Calculated properties

| formula | space group | case | method | remark | result |
|---|---|---|---|---|---|
| Nb₂TiVO₈(100) | Imm2 | 10.0 Å film | r²SCAN | doubtful: a label or description may not fit the structure that was computed | specific surface energy 0.72 J m-2 |
| 1T-VS2 | P-3m1 | - | HSE06+D3(BJ) | - | DOS near E_F (about ±0.4 eV) 0.058 states/eV per atom; spin polarisation in the vicinity of the Fermi level 40.66 %; highest spin magnetic moment among all atomic sites 1.137 μ_B |